First-principles data

At the r²SCAN+rVV10 level, P-6m2 WN(10-10) on P42/mnm TiO2(100) (remark: this method failed a lab check: work of separation) shows a W_sep of 0.961 J/m².
At the r²SCAN+rVV10 level, the interface between Rh(111) and WO3(−101) (remark: this method failed a lab check: a work of adhesion's change between two substrates) shows a W_sep of 0.740 J/m², an interfacial work of adhesion (bounded above by 2γ of the metal) of 0.744 J/m² and a θc of 136 degrees.
At the r²SCAN+rVV10 level, Sr2Ta2O7(010) grown on Si(100) shows a minimum interfacial distance of 1.77 Å.
At the r²SCAN+rVV10 level, cubic BN(110) grown on t-HfO2(100) shows a W_sep of 2.49 J/m², a minimum interfacial distance of 1.55 Å and an interface dipole Δ of 2.55 eV.
According to r²SCAN with HSE06 band edges, the Ga2AsSb(110)/Ta interface (remark: this method failed a lab check: a barrier's change between two contacts on one III–V crystal; this method failed a lab check: a barrier's change between two nitrides or other such compounds on Si or Ge) has an n-type Schottky barrier of 0.105 eV and a p-type Schottky barrier of 0.306 eV.
According to r²SCAN+rVV10 with HSE06 band edges, a film of PbSe(110) on Sr2B2O5(001) has a valence-band offset (PbSe minus Sr2B2O5) of 3.01 eV and a conduction-band offset (PbSe minus Sr2B2O5) of -2.85 eV.
According to r²SCAN+rVV10 with HSE06 band edges, a film of MgGeAs2(001) on InGaAs2(100) [zincblende (110)], fit 2 has a valence-band offset (MgGeAs2 minus InGaAs2) of -0.283 eV and a conduction-band offset (MgGeAs2 minus InGaAs2) of 0.671 eV.
According to r²SCAN+rVV10, NiAl(110) grown on Th(110) has a W_sep of 2.34 J/m², a minimum interfacial distance of 2.60 Å and a Φ(NiAl) − Φ(Th) of 1.76 eV.
At the r²SCAN+rVV10 with HSE06 band edges level, Ga2Te5(121) contacted by Ag(100) (remark: this method failed a lab check: a barrier's change between two metals on one substrate) shows an n-type Schottky barrier of 0.674 eV and a p-type Schottky barrier of 0.821 eV.
According to r²SCAN+rVV10, Pt2Ge3(201) grown on Cu(110), fit 4 has a W_sep of 2.75 J/m², a minimum interfacial distance of 2.24 Å and a Φ(Pt2Ge3) − Φ(Cu) of 0.313 eV.
According to r²SCAN+rVV10, ThN(100) grown on Sb2Se3(100) (remark: this method failed a lab check: work of separation) has a W_sep of 1.81 J/m².
According to r²SCAN+rVV10, YRh2(111) grown on Ti2AlC(0001) has a W_sep of 3.66 J/m², a minimum interfacial distance of 2.60 Å and a Φ(YRh2) − Φ(Ti2AlC) of -1.44 eV.
At the r²SCAN+rVV10 level, BaTe3(001) grown on Cu2ZnSnS4(001) shows a W_sep of 0.601 J/m², a minimum interfacial distance of 2.42 Å and an interface dipole Δ of 0.475 eV.
According to r²SCAN+rVV10 with HSE06 band edges, a film of Xe(100) on Ge(100) has a valence-band offset (Xe minus Ge) of -3.82 eV and a conduction-band offset (Xe minus Ge) of 2.48 eV.
At the r²SCAN+rVV10 level, HoTl(110) grown on KBr(110) shows a minimum interfacial distance of 2.89 Å and an interface dipole Δ of 1.93 eV.
According to r²SCAN+rVV10 with HSE06 band edges, a film of ThO2(110) on cubic ZnS(110) has a valence-band offset (ThO2 minus ZnS) of -1.88 eV and a conduction-band offset (ThO2 minus ZnS) of 0.743 eV.
According to r²SCAN+rVV10, Fm-3m Ca(100) on P4/nmm WO3(001) has a minimum interfacial distance of 2.24 Å and an interface dipole Δ of -3.12 eV.
According to r²SCAN+rVV10 with HSE06 band edges, Sb2Se3(100) contacted by hexagonal YSi2(10-10) (remark: this method failed a lab check: a barrier's change between two metals on one substrate) has an n-type Schottky barrier of 0.143 eV and a p-type Schottky barrier of 1.20 eV.
According to r²SCAN+rVV10 with HSE06 band edges, InSb(111)A contacted by Ti5Al2C3(0001) (remark: this method failed a lab check: a barrier's change between two metals on one substrate) has an n-type Schottky barrier of 0.273 eV and a p-type Schottky barrier of -0.184 eV.
At the r²SCAN+rVV10 level, SrTiO3(100) grown on WS2(0001) shows a W_sep of 0.467 J/m², a minimum interfacial distance of 2.83 Å and an interface dipole Δ of 0.236 eV.
At the r²SCAN+rVV10 with HSE06 band edges level, R-3 TiNb3O6(10-11) on I-42d CuInS2(110) shows a valence-band offset (TiNb3O6 minus CuInS2) of -0.123 eV and a conduction-band offset (TiNb3O6 minus CuInS2) of 0.0374 eV.
According to r²SCAN+rVV10 with HSE06 band edges, a film of SmSI(0001) on Ge(110), fit 2 (remark: 4f levels left out) has a valence-band offset (SmSI minus Ge) of -2.15 eV and a conduction-band offset (SmSI minus Ge) of 0.357 eV.
According to r²SCAN+rVV10, Ir(111) on PbO(001) (litharge structure) (remark: this method failed a lab check: a work of adhesion's change between two substrates) has a W_sep of 1.07 J/m², an interfacial work of adhesion (bounded above by 2γ of the metal) of 1.07 J/m² and a θc of 129 degrees.
At the a dielectric-dependent hybrid with spin–orbit coupling level, β-Ga2O3/β-Al0.5In0.25Ga1.25O3 on β-AlGaO3(010) shows a conduction-band offset (β-Al0.5In0.25Ga1.25O3 minus β-Ga2O3) of 0.192 eV, a calculated energy gap of β-Ga2O3 of 5.23 eV and a calculated energy gap of β-Al0.5In0.25Ga1.25O3 of 5.25 eV.